r²SCAN-D4//rev-vdW-DF2 predicts that solid Ti(C18H15As)2Cl4 (C18H15As has SMILES c1ccc([As](c2ccccc2)c2ccccc2)cc1) (ordered model of a disordered molecular crystal, space group P-1, Z = 1 (primitive cell)) (remark: the same calculation in rev-vdW-DF2 missed its lab check on differences between like compounds) has a static sublimation energy (no vibrations) of 234.6 kJ/mol, a sublimation enthalpy at 298 K of 230.7 kJ/mol and a D4 dispersion part of the static sublimation energy of 153.1 kJ/mol. r²SCAN+rVV10//rev-vdW-DF2 predicts that solid Lu(C10H10F7O2)3(bipy) (C10H10F7O2 has SMILES CC(C)(C)C(=O)C=C([O-])C(F)(F)C(F)(F)C(F)(F)F) (molecular crystal, P21/c symmetry, primitive-cell Z = 4, hypothetical structure with the Dy analogue as template) (remark: the same calculation in rev-vdW-DF2 missed its lab check on differences between like compounds) has a static sublimation energy (no vibrations) of 222.3 kJ/mol and a sublimation enthalpy at 298 K (estimated as the static energy minus 2RT) of 217.4 kJ/mol. PBE0-D4//rev-vdW-DF2 predicts that the sublimation 1/2 Cu2(C6H6F9O3P)4(O2CCF3)2(s) → CuC14F21H12O8P2(g) (C6H6F9O3P has SMILES FC(F)(F)COP(OCC(F)(F)F)OCC(F)(F)F) (molecular crystal, sp. gr. P21/c, Z_prim = 2, one ordered configuration of the disordered crystal) (remark: the same calculation in rev-vdW-DF2 missed its lab check on differences between like compounds) has a static sublimation energy (no vibrations) of 161.3 kJ/mol and a sublimation enthalpy at 298 K of 156.2 kJ/mol. rev-vdW-DF2 gives the sublimation In2(C2H6NO)2(Et)4(s) → In2(C2H6NO)2(Et)4(g) (C2H6NO has SMILES NCC[O-]) (molecular crystal, space group P21/c, 2 formula units per primitive cell, hypothetical packing copied from the Al analogue) (remark: this method missed its lab check on differences between like compounds; this functional's sublimation energies depend on the pseudopotentials) a static sublimation energy (no vibrations) of 126.1 kJ/mol, a sublimation enthalpy at 298 K of 122.4 kJ/mol, an energy to separate the crystal into unrelaxed molecules of 141.4 kJ/mol and an energy change of a free molecule on relaxing from its shape in the crystal of -15.4 kJ/mol. r²SCAN+rVV10//rev-vdW-DF2 gives solid Pd(C11H11N2)(hfac) (C11H11N2 has SMILES Cc1cc(C)c(-c2ccccn2)[n-]1) (molecular crystal, sp. gr. P21/c, Z_prim = 4, one ordered configuration of the disordered crystal) (remark: the same calculation in rev-vdW-DF2 missed its lab check on differences between like compounds) a static sublimation energy (no vibrations) of 163.3 kJ/mol and a sublimation enthalpy at 298 K (estimated as the static energy minus 2RT) of 158.3 kJ/mol. rev-vdW-DF2 gives solid Cr(C5H7O3)3 (C5H7O3 has SMILES COC(=O)C=C(C)[O-]) (molecular crystal, P-1 symmetry, primitive-cell Z = 2, hypothetical structure with the Al analogue as template) (remark: this method missed its lab check on differences between like compounds; this functional's sublimation energies depend on the pseudopotentials) a static sublimation energy (no vibrations) of 143.5 kJ/mol, a sublimation enthalpy at 298 K of 138.4 kJ/mol, an energy to separate the crystal into unrelaxed molecules of 151.3 kJ/mol and an energy change of a free molecule on relaxing from its shape in the crystal of -7.8 kJ/mol. r²SCAN+rVV10//rev-vdW-DF2 predicts that the sublimation 1/2 Mn2(C9H20N3)2(hmds)2(s) → MnC15H38N4Si2(g) (C9H20N3 has SMILES CCN(CC)C(=[N-])N(CC)CC) (molecular crystal, space group P-1, 2 formula units per primitive cell) (remark: the same calculation in rev-vdW-DF2 missed its lab check on differences between like compounds; the crystal's bond lengths may be wrong, to judge by measurements) has a static sublimation energy (no vibrations) of 227.3 kJ/mol and a sublimation enthalpy at 298 K (estimated as the static energy minus 2RT) of 222.3 kJ/mol. r²SCAN+rVV10//rev-vdW-DF2 gives solid Zr(C6H6NO)2(OtBu)2 (C6H6NO has SMILES [O-]Cc1ccccn1) (molecular crystal, P21/c symmetry, primitive-cell Z = 8, hypothetical structure with the Ti analogue as template) (remark: the same calculation in rev-vdW-DF2 missed its lab check on differences between like compounds) a static sublimation energy (no vibrations) of 162.0 kJ/mol and a sublimation enthalpy at 298 K (estimated as the static energy minus 2RT) of 157.1 kJ/mol. r²SCAN-D4//rev-vdW-DF2 predicts that solid Fe(C11H16BO2)(C5H5) (C11H16BO2 has SMILES CC1(C)OB([c-]2cccc2)OC1(C)C) (molecular crystal, space group P21/c, Z = 4 in the primitive cell) (remark: the same calculation in rev-vdW-DF2 missed its lab check on differences between like compounds) has a static sublimation energy (no vibrations) of 109.5 kJ/mol, a sublimation enthalpy at 298 K (estimated as the static energy minus 2RT) of 104.5 kJ/mol and a D4 dispersion part of the static sublimation energy of 70.9 kJ/mol. r²SCAN-D4//rev-vdW-DF2 predicts that the sublimation Ti2(iPr-amd)2Cl6(s) → Ti2(iPr-amd)2Cl6(g) (molecular crystal, space group P21/c, Z = 2 in the primitive cell) (remark: the same calculation in rev-vdW-DF2 missed its lab check on differences between like compounds) has a static sublimation energy (no vibrations) of 163.7 kJ/mol, a sublimation enthalpy at 298 K of 160.6 kJ/mol and a D4 dispersion part of the static sublimation energy of 95.5 kJ/mol. r²SCAN-D4//rev-vdW-DF2 predicts that solid Fe(C9H15O2)3 (C9H15O2 has SMILES CCCCC(C(C)=O)=C(C)[O-]) (molecular crystal, space group P-1, 2 formula units per primitive cell, hypothetical packing copied from the Co analogue) (remark: the same calculation in rev-vdW-DF2 missed its lab check on differences between like compounds) has a static sublimation energy (no vibrations) of 176.5 kJ/mol, a sublimation enthalpy at 298 K (estimated as the static energy minus 2RT) of 171.5 kJ/mol and a D4 dispersion part of the static sublimation energy of 109.3 kJ/mol. r²SCAN+rVV10//rev-vdW-DF2 gives solid Re(C5H4NO)(CO)4 (C5H4NO has SMILES [O-]C=C1C=CC=N1) (molecular crystal, space group P21/c, Z = 4 in the primitive cell) (remark: the same calculation in rev-vdW-DF2 missed its lab check on differences between like compounds; a free molecule wasn't fully relaxed) a static sublimation energy (no vibrations) of 100.6 kJ/mol and a sublimation enthalpy at 298 K of 95.6 kJ/mol. PBE0-D4//rev-vdW-DF2 gives solid Co(C6H12N3OS)3 (C6H12N3OS has SMILES CN(C)C(=O)N=C([S-])N(C)C) (molecular crystal, space group P21/c, 4 formula units per primitive cell) (remark: the same calculation in rev-vdW-DF2 missed its lab check on differences between like compounds) a static sublimation energy (no vibrations) of 185.3 kJ/mol, a sublimation enthalpy at 298 K (estimated as the static energy minus 2RT) of 180.3 kJ/mol and a D4 dispersion part of the static sublimation energy of 191.1 kJ/mol. r²SCAN-D4//rev-vdW-DF2 predicts that solid Co(C9H21Si2)2 (C9H21Si2 has SMILES C[Si](C)(C)C=C[CH-][Si](C)(C)C) (molecular crystal, space group P21/c, Z = 4 in the primitive cell) (remark: the same calculation in rev-vdW-DF2 missed its lab check on differences between like compounds) has a static sublimation energy (no vibrations) of 110.4 kJ/mol, a sublimation enthalpy at 298 K (estimated as the static energy minus 2RT) of 105.4 kJ/mol and a D4 dispersion part of the static sublimation energy of 83.4 kJ/mol. PBE0-D4//rev-vdW-DF2 gives solid Co(C10H16)(C5Me5) (C10H16 has SMILES CC1=C(C)C(C)C(C)=C1C) (molecular crystal, space group Pbca, 8 formula units per primitive cell, hypothetical packing copied from the Rh analogue) (remark: the same calculation in rev-vdW-DF2 missed its lab check on differences between like compounds) a static sublimation energy (no vibrations) of 87.6 kJ/mol, a sublimation enthalpy at 298 K (estimated as the static energy minus 2RT) of 82.6 kJ/mol and a D4 dispersion part of the static sublimation energy of 103.6 kJ/mol. rev-vdW-DF2 gives solid Zr(C5H5)2(CH6B)Cl (CH6B has SMILES [BH3-]C) (molecular crystal, space group P21/c, Z = 8 in the primitive cell) (remark: this method missed its lab check on differences between like compounds; this functional's sublimation energies depend on the pseudopotentials) a static sublimation energy (no vibrations) of 119.4 kJ/mol, a sublimation enthalpy at 298 K (estimated as the static energy minus 2RT) of 114.5 kJ/mol, an energy to separate the crystal into unrelaxed molecules of 123.2 kJ/mol and an energy change of a free molecule on relaxing from its shape in the crystal of -3.7 kJ/mol.